Calculated properties

compound; space group; theory; result
TlCuPO4; C2/c; r2SCAN+U; "occupation n_3p per P atom 1.1; P 3p-band center vs. VBM (occupied states) -5.46 eV; occupation n_2p per O atom 5.0; O 2p-band center vs. VBM (occupied states) -3.33 eV"
ReH6Cl12; P-1; r2SCAN+rVV10; local magnetic moment on Re 0.59 μ_B
Y4GaSe2S; P2/m; r2SCAN; E_f -1.80 eV per atom
Cu2PSe4; I-42m; r2SCAN; ρ × λ (worst axis) 21.4 ×10⁻¹⁶ Ω m²